Compound	Space group	Case	Method	Result
rhombohedral Bi	R-3m	substitutional Sb (SbBi), substitution level 1/32	DFT (r2SCAN)	lattice parameter a 4.529 Å; unit-cell parameter c 12.38 Å; doped-site bond distance d_avg, averaged over the 6 nearest neighbours 3.316 Å; change in average atomic volume -0.366 %
ordered ZrIn0.5Ga0.5	P4/mmm	-	DFT (r2SCAN)	lattice parameter a 3.078 Å; unit-cell parameter c 8.565 Å; crystal density 7.509 g cm⁻³; avg. NN distance rNN 2.957 Å; average distance from Ga to its 12 nearest neighbors 2.971 Å